Calculated properties

Task: estimate the optPBE-vdW result for monoclinic Pb5Sc4Ge3 (space group Cm).
Answer: enthalpy of formation -0.27 eV atom⁻¹

Q: What does PET-OMAD-S (machine-learned potential) give for orthorhombic ZrHf3Be8 (space group Fmmm)?
A: The enthalpy of formation is -0.16 eV atom⁻¹.

Q: What does rVV10 give for monoclinic PbIn4Ge3Te4 (space group Pm)?
A: The enthalpy of formation is -0.13 eV atom⁻¹.

Q: What does MACE-MPA-0 (machine-learned potential) give for monoclinic PtTa5 (space group C2/m)?
A: The enthalpy of formation is -0.23 eV atom⁻¹.

Q: What does r2SCAN+SOC give for Ag2Sn (space group I4/mmm) (remark: doubtful: it includes the strain energy of another functional's geometry)?
A: The enthalpy of formation is 0.09 eV atom⁻¹.

Q: What does DFT-PBEsol give for triclinic Nb2TaSi4Ge2 (space group P1)?
A: The enthalpy of formation is -0.54 eV atom⁻¹.

Q: What does DFT-PBEsol give for orthorhombic Bi4S2SeTe3 (space group Imm2)?
A: The enthalpy of formation is -0.06 eV atom⁻¹.

Task: estimate the DFT-PBEsol result for monoclinic Zn2HgMgSe2S2 (space group Cm).
Answer: enthalpy of formation -0.73 eV atom⁻¹

Task: estimate the DFT-PBEsol result for tetragonal Sn6Co4Y (space group I-42m).
Answer: enthalpy of formation -0.32 eV atom⁻¹

Task: estimate the SCAN+rVV10 result for orthorhombic SnCuScSe2Te (space group Cmcm) (remark: doubtful: it includes the strain energy of another functional's geometry).
Answer: enthalpy of formation -0.82 eV atom⁻¹

Q: What does DFT (LDA) give for PdPS (space group P213) (remark: doubtful: it includes the strain energy of another functional's geometry)?
A: The enthalpy of formation is -0.53 eV atom⁻¹.

Q: What does DFT-HSE06 give for monoclinic Zn2Hg2S2TeSe (space group Cm)?
A: The enthalpy of formation is -0.48 eV atom⁻¹.